Compound	Space group	Method	Reflectivity at 450 nm [%]	Reflectivity at 550 nm [%]	Reflectivity at 633 nm [%]	Reflectivity at 650 nm [%]
GaVMn2	No. 123	DFT (r2SCAN)	50	48	51	51
Au4ScY	No. 123	DFT (r2SCAN)	47	51	56	55
Ir7Er4Ge6	No. 229	DFT (r2SCAN)	50	50	47	46
In2Ni2Y	No. 129	DFT (r2SCAN)	44	49	60	61
CuFeP	No. 129	DFT (r2SCAN)	43	55	59	59
ZnCuPtBa	No. 160	DFT (r2SCAN)	50	49	52	53
IrLaSbO	No. 129	DFT (r2SCAN)	32	42	41	39
Bi3AuPd4Sr2	No. 115	r2SCAN+rVV10	41	52	53	53
Mg3RhSn2	Immm	DFT (r2SCAN)	45	51	54	54
BiPdSb	No. 216	r2SCAN+rVV10	69	65	58	61
Rh7Ca4Sb6	No. 229	DFT (r2SCAN)	52	55	54	55
Al2Au4Ti3	No. 164	DFT (r2SCAN)	48	50	53	54
BaCaMg6	Amm2	DFT (r2SCAN)	69	75	77	78
Sc4PdZn2Al	R-3m	DFT (r2SCAN)	45	48	52	52
SnCaB	No. 187	DFT (r2SCAN)	41	27	28	28
Y3Pt8Zn	R3m	DFT (r2SCAN)	58	60	51	50